| crystal | space group | system | method | remark | static dielectric constant |
|---|---|---|---|---|---|
| Fr$_{2}$NaGaCl$_{5}$F | No. 107 | +5.4% shear strain between [110] and [001] | r2SCAN+D3(BJ)-ATM | - | 8.6 |
| SbAsN6 | R3 | +1.5% uniaxial strain along [11-20] | r²SCAN | doubtful | 13.4 |
| Mg2HfGe3O10 | Cm | - | r²SCAN | - | 11.9 |
| BaSrS2O8 | R-3 | - | r2SCAN+D3(BJ) | - | 8.2 |
| SrH2CaO2BrCl | Cm | - | GGA-PBEsol | - | 7.7 |
| CdMgZnSSe$_{2}$ | No. 9 | +0.75% uniaxial strain along [010] | GGA-PBEsol | - | 9.1 |
| Zr$_{4}$Rh$_{4}$BiSb$_{3}$ | No. 215 | - | r²SCAN | doubtful | 22.3 |
| Mg$_{4}$ZnCdS$_{6}$ | No. 12 | at 20 GPa | GGA-PBEsol | - | 12.7 |
| CaO$_{2}$ | No. 15 | +2% uniaxial strain along [010] | r²SCAN | - | 9.0 |
| BaMgZrSe4 | P4/nbm | +2.4% biaxial strain in the (001) plane, other dimensions held | GGA-PBEsol | - | 8.7 |
| CaMgO2 | P3121 | - | r²SCAN | - | 17.6 |
| SiSe$_{2}$ | No. 154 | - | LDA | - | 11.7 |
| BaAlBSnO$_{6}$ | No. 146 | - | r²SCAN | - | 16.7 |
| AgRhSnS$_{4}$ | No. 74 | - | GGA-PBEsol | doubtful | 14.7 |
| AlInO$_{2}$ | No. 107 | +2% uniaxial strain along [110], other dimensions held | r²SCAN | - | 9.6 |
| BeZn$_{4}$STe$_{4}$ | No. 82 | - | GGA-PBEsol | - | 10.7 |